Simulation summary

| Compound | Case | Theory | Remark | Result |
|---|---|---|---|---|
| β-SiC | Br_C center, charge +3, no free-carrier scattering, 1e20 defects/cm³ | r²SCAN + T-matrix and Boltzmann transport | this method missed its lab check on dopants that give free carriers; the defect's scattering is probably a little low | mean phonon-defect scattering rate τ⁻¹ at a frequency of 2 THz 0.61 ns⁻¹; mean phonon-defect scattering rate τ⁻¹ at a frequency of 3 THz 5.0 ns⁻¹; mean phonon-defect scattering rate τ⁻¹ at a frequency of 4 THz 47 ns⁻¹; mean phonon-defect scattering rate τ⁻¹ at a frequency of 6 THz 190 ns⁻¹; mean phonon-defect scattering rate τ⁻¹ at a frequency of 8 THz 120 ns⁻¹; mean phonon-defect scattering rate τ⁻¹ at a frequency of 12 THz 110 ns⁻¹ |
| monoclinic Ga2O3 | C_O center, threefold (two tetrahedral Ga neighbors) O site, neutral, C relaxed off the site, 1e20 defects/cm³ | HSE06 (partly with r²SCAN force constants) + T-matrix and Boltzmann transport | the same calculation in r2SCAN missed its lab check | mean phonon-defect scattering rate τ⁻¹ at a frequency of 1.5 THz 1.1 ns⁻¹; mean phonon-defect scattering rate τ⁻¹ at a frequency of 2 THz 6.3 ns⁻¹; mean phonon-defect scattering rate τ⁻¹ at a frequency of 3 THz 16 ns⁻¹; mean phonon-defect scattering rate τ⁻¹ at a frequency of 4 THz 69 ns⁻¹; mean phonon-defect scattering rate τ⁻¹ at a frequency of 6 THz 82 ns⁻¹ |